compound  system  method  remark  result
amorphous Si3N4 with 4.3 NH2 and 4.3 NH per nm²  pivalic acid adsorbed, 1.16 nm² cell  rev-vdW-DF2//r²SCAN+rVV10  not checked against measurements; one patch of a glass that a learned potential made; the slab has a lower form  adsorption energy for molecular (undissociated) adsorption, negative if favourable -0.99 eV
the reaction CH3NH2* → CH2NH2* + H* on Si-terminated ZrSi2(021) (axes c < a < b)  -  r²SCAN+rVV10//rev-vdW-DF2  not checked against measurements  surface reaction energy ΔE, each adsorbate in its own cell -0.81 eV
the reaction SiCl4* → SiCl3* + Cl* on Co(0001)  -  r²SCAN+rVV10//rev-vdW-DF2  not checked against measurements  surface reaction energy ΔE, each adsorbate in its own cell -1.92 eV
the gas-phase dissociation InH(NMe2)2 → In(NMe2)2 + H  -  r²SCAN-D4//ωB97X-D3(BJ)  not checked against measurements  bond dissociation energy at 0 K 2.71 eV